DFT results

## Ta4AlC3 (P63/mmc), Ru substituting for Ta (6-fold site), 12.5% Ru
r2SCAN results
DOS within ~0.4 eV of E_F: 0.344 states/eV per atom

## Ta₂Mo₆Se₁₅Cl (Cm, no. 8)
r2SCAN results
DOS within ~0.4 eV of E_F: 0.363 states/eV per atom